Computed values

r2SCAN meta-GGA gives MnRh2In (space group P4/mmm) (+2% biaxial strain in the (001) plane, other dimensions held) (remark: without LO-TO splitting) an ω_max(Γ) of 230 cm-1.
DFT (PBEsol) gives In2Rh8TiHf5 (space group No. 10) (+2.4% biaxial strain in the (100) plane) a cell volume per atom of 17.0 Å³ per atom.
DD-RSH-CAM predicts that CsKI2O6 (space group Pm) has a calculated minimum direct band gap of 5.740 eV and a 50th-percentile optical transition energy of 11.34 eV.
r2SCAN+rVV10 gives InNaSe2 (space group No. 122) a reciprocal of the direction-averaged inverse hole effective mass of 0.554 m₀.